Computed values

* (1-10) C18H20N4NiO6 surface (P-1), top layer H (out of H2O), then H, half a layer of C, C, H (out of CH), C, H, C (out of CH), H, half a layer of C, CO, H, HO (out of H2O) and N, from the bulk band edges: HSE06 electron affinity (EA) 1.31 eV
* Cs3ZnH5 (I4/mcm), V_H center, site 4c at 0 0 0: r²SCAN with HSE06 band edges (remark: further charges may be stable) (+/0) level relative to the valence band maximum 2.38 eV, (+/0) level's depth below the conduction band minimum 1.33 eV
* ZnBeSi2N4 (I-4), Li on Zn's site: r²SCAN with HSE06 band edges (remark: further charges may be stable) N_unpaired (q = 0) 1, N_unpaired (q = -1) 0.00
* (100) Al3O3N surface (Pnma), top layer half a layer of AlON, then Al2O2, AlON and Al2O2: r2SCAN filled surface-state level above Ev 1.19 eV, onset of empty surface states below the bulk CB edge 1.30 eV, direction-averaged surface stress (tensile positive) -1.2 N/m